| Formula | Symmetry | Method | Remark | Energy of mixing from MgWO4 and MgTeO4 in the P2/c structure [meV/atom] |
|---|---|---|---|---|
| monoclinic Mg<sub>2</sub>WTeO<sub>8</sub> | P2, no. 3 | r²SCAN | - | -3.530 |
| Mg4W3TeO16 | C2 | BEEF-vdW | doubtful: it includes the strain energy of another functional's geometry | -5.857 |